WC run on Pb₇S₅Se₂ (P1̄), (010) face, 8.5 Å film (remark: doubtful: it includes the strain energy of another functional's geometry) finished: surface energy γ = 0.56 J/m2
PET-OMat-S (machine-learned potential) run on MgHgZn2S4 (R3m), (11-20) surface, 7.8 Å film finished: surface energy γ = 0.30 J/m2
LDA run on Zr4RhGa (I422), (100) surface, 16.6 Å film (remark: doubtful: it includes the strain energy of another functional's geometry) finished: surface energy γ = 2.20 J/m2
PBEsol run on TlNa₂As (P2₁/m), (010) face, 6.8 Å film finished: surface energy γ = 0.38 J/m2
HISS run on In₂CuLa (Cmcm), (110) face, 8.3 Å film (remark: doubtful: it includes the strain energy of another functional's geometry) finished: surface energy γ = 1.06 J/m2
PBEsol run on Pd₂Mg₅Sr (Immm), (010) face, 12.2 Å film finished: surface energy γ = 0.80 J/m2
HISS run on YCu3Ga2 (P63/mmc), (10-10) surface, 3.5 Å film (remark: doubtful: it includes the strain energy of another functional's geometry) finished: surface energy γ = 1.35 J/m2
HSE06 run on VTiSi₄ (C2/m), (001) face, 7.1 Å film (remark: doubtful: it includes the strain energy of another functional's geometry) finished: surface energy γ = 1.52 J/m2
PBEsol run on Ni₆Pt₅Co (Immm), (001) face, 5.6 Å film finished: surface energy γ = 2.35 J/m2
HISS run on HgCaBr₂ (R3̄m), (112̄0) face, 4.1 Å film (remark: doubtful: it includes the strain energy of another functional's geometry) finished: surface energy γ = 0.14 J/m2
SOGGA run on Fe₂USi₂ (I4/mmm), (100) face, 3.9 Å film finished: surface energy γ = 2.21 J/m2
MS0 run on CsAsH (C2/m), (010) face, 8.5 Å film (remark: doubtful: it includes the strain energy of another functional's geometry) finished: surface energy γ = 0.38 J/m2